r2SCAN+rVV10 run on monoclinic Sc4AsTe4(001) surface (space group C2/m), Te termination above Sc and Te finished: vertical relaxation of surface tellurium (negative towards the centre of the slab) = 0.04 Å